According to r2SCAN, a neutral O vacancy in Cd2OTe (I-42d) (32-atom cell) has an electronic density of states near the Fermi level (within about 0.4 eV) of 0.043 states/eV per atom.

According to PBEsol, Fe2IrCo2NiGa2 (P-4m2) has an electronic density of states near the Fermi level (within about 0.4 eV) of 0.691 states/eV per atom, a spin polarization ratio near the Fermi energy of -43.03 % and a max. atomic spin moment ms of 2.802 μB.

According to PBEsol, an Al dopant on a Ga site in Ta-Fe-Ga compound Ta2Fe3Ga (P6_3/mmc) (1 in 6) has an electronic density of states near the Fermi level (within about 0.4 eV) of 0.890 states/eV per atom, a spin polarization ratio near the Fermi energy of 5.82 %, a total spin magnetic moment of the cell of 26.22 μB and a max. atomic spin moment ms of 1.557 μB.

According to PBEsol, a neutral Cu vacancy (site 3 of 3) in Ca2Cu4ZnGa3 (P-4m2) (30-atom cell) has an electronic density of states near the Fermi level (within about 0.4 eV) of 0.466 states/eV per atom.

According to PBEsol, the Ca-Zn-Sn compound CaZn2Sn2 (Fmmm) (remark: doubtful: it relaxed to a cell whose proportions differ from the given one's by over 8%) has an electronic density of states near the Fermi level (within about 0.4 eV) of 0.234 states/eV per atom.

At the HSE06 level, a Ga dopant on a Pt site (site 1 of 2) in Pt-Cu compound Pt4Cu3 (I4/mmm) (1 in 20) shows an electronic density of states near the Fermi level (within about 0.4 eV) of 0.482 states/eV per atom.

According to r²SCAN+D3(BJ), ordered PtSe1.8Te0.2 (P3m1) has an electronic density of states near the Fermi level (within about 0.4 eV) of 0.241 states/eV per atom.

At the LDA level, a neutral missing Au atom in Au-Ag-Sn compound Au4Ag4Sn (I4/mmm) (27-atom cell) shows an electronic density of states near the Fermi level (within about 0.4 eV) of 0.291 states/eV per atom.

According to r2SCAN, a neutral missing Si atom (site 4 of 9) in ordered Sn0.25Si0.75 (P3m1) (36-atom cell) has an electronic density of states near the Fermi level (within about 0.4 eV) of 0.197 states/eV per atom.

At the r2SCAN level, Nb substituting for Ti (15-fold site) in Ti3Pt2Si3 (Cmcm) (1 in 18) shows an electronic density of states near the Fermi level (within about 0.4 eV) of 0.536 states/eV per atom.

According to optB88-vdW, the strontium calcium indium nitride Sr2CaInN (P4/mmm) has an electronic density of states near the Fermi level (within about 0.4 eV) of 0.862 states/eV per atom.

According to r2SCAN, a neutral Mg-on-In antisite defect in Sr-Mg-In compound SrMg5In2 (Immm) (24-atom cell) has an electronic density of states near the Fermi level (within about 0.4 eV) of 0.379 states/eV per atom.

At the HSE06 level, an In dopant on a Pt site in L12 Pt3Sn (Pm-3m) (1 in 24) shows an electronic density of states near the Fermi level (within about 0.4 eV) of 0.246 states/eV per atom.

At the PBEsol level, a neutral Pt interstitial in YPtAu2 (I-4m2) (36-atom cell) shows an electronic density of states near the Fermi level (within about 0.4 eV) of 0.348 states/eV per atom.

At the PBEsol level, an O dopant on a N site in Hf2CN (I4_1/amd) (1 in 8) shows an electronic density of states near the Fermi level (within about 0.4 eV) of 0.224 states/eV per atom.

At the PBEsol level, a neutral interstitial Xe atom in tungsten nitride W2N (P6_3/mmc) (24-atom cell) shows an electronic density of states near the Fermi level (within about 0.4 eV) of 0.394 states/eV per atom.